Calculated properties

(001)-oriented Pd2Ba5H3 surface in C2/m by r²SCAN -> surface energy 0.34 J/m²
Si: the Si(001) surface with 1 B, 1 C, 1 Si and 1 H added, structure d967dc by PBEsol -> energy from the start -2.11 eV
HfN/HfO2 (2.1 nm)/SiO2 (0.5 nm) with 2 C and 1 N in the oxygen plane by PBEsol rigid separation -> work of separation 8.71 J/m²
Pd2IrMg3 in Cmmm by r²SCAN -> net moment 0.00 μB per atom
Er2Na3Cl9 in R32, element: Na, temperature: 600, vacancies: 2 by PET-OMat corrected by r2SCAN, by classical dynamics -> log10 of Na's tracer diffusion coefficient (or its upper limit) at 600 K with 2% of its sites empty, in dynamics under a potential corrected by DFT -6.94 cm²/s, log10 of Na's ionic conductivity (or its upper limit) at 600 K with 2% of its sites empty, in dynamics under a potential corrected by DFT -2.36 S/cm
Cs3CdH5 in I4/mcm by r2SCAN+rVV10 -> volume 23.7 Å³ per atom
(001)-oriented TiZrSb surface in I4/mmm by PET-MAD -> transition-state energy for splitting H2 by a learned potential, which relaxed the structures 0.52 eV, adsorption energy of whole H2 by a learned potential, which relaxed the structures -0.25 eV, energy of H2's fragments side by side by a learned potential, which relaxed the structures 0.27 eV
(Ge, Te) co-doped GaAs–21% GaP (10^20.2 cm⁻³ Ge, 10^18.8 cm⁻³ Te) annealed at 475 °C after growth at 1000 °C in 10^−1 bar of hydrogen at anion share 0 by HSE (33% exact exchange) defect energies in mass action -> log10 of the holes per cm³ 19.11, log10 of the solubility per cm³ 20.08, supersaturation 0.0425 eV